Simulation summary

Al replacing Ga, plus added H, near the interface of an amorphous HfO2 layer on amorphous InGa3Zn2O8, 1.1 Å into the amorphous InGa3Zn2O8 from interface 1 / r2SCAN (remark: one site in one model; not checked against measurements) / binding energy versus interstitial H 4.9 Å into amorphous InGa3Zn2O8, positive if bound, p-type limit with EF at the a-InGa3Zn2O8 VBM: 0.06 eV / binding energy versus interstitial H 4.9 Å into amorphous InGa3Zn2O8, positive if bound, EF at the center of the a-InGa3Zn2O8 band gap: 0.06 eV / binding energy (positive if bound) relative to interstitial H 4.9 Å into the amorphous InGa3Zn2O8, Fermi level at the CBM of amorphous InGa3Zn2O8: 0.06 eV
CsCl-type RuAl(110)/12.7 C atoms per nm²/CsCl-type RuAl(110) junction, listed from the bottom up, close-packed rows parallel / r2SCAN (remark: this method missed its lab check; an idealized interface; the parted faces rebuild; it has moments that may be an artifact; a lower structure may exist) / smallest work of separation among the possible fracture planes: 3.38 J/m2
gas-phase reaction GeH3(OEt) → GeH4 + MeCHO / ωB97M(2)//PBE0-D3(BJ) (remark: not checked against measurements) / ΔH(298 K) of reaction: 80.7 kJ/mol
α-silicon nitride, Ti-for-Si substitution, on the 6c site with 4 N neighbours at a mean 1.74 Å, with the pure elements as reservoirs / r2SCAN with HSE06 band edges (remark: not checked against measurements) / formation energy for EF in the middle of the band gap: -0.03 eV / lowest-formation-energy charge state at midgap: 0.00 e